Simulation summary

Cd2SeTe (space group Pmc21, #26)
functional: bond-order (force field)
average volume per atom: 30.6 A^3/atom

Al4Ag3Ni5Ti4 (space group P-43m, #215)
functional: PBEsol
average volume per atom: 13.8 A^3/atom